Computed values

r2SCAN+rVV10 run on α-cristobalite SiO2(101) with 4.9 single silanols per nm², band of the scissor of SiH2 bonded to I and O (one mode per cell) at the reacting site before the step O-SiH2I* + H2O → O-SiH2(OH)* + HI (earlier: SiH2I2 binds at O-H and loses I as HI), 1.6 nm² cell (remark: not checked against measurements) finished: infrared intensity (per cell, field normal to the surface) = 7.5 km/mol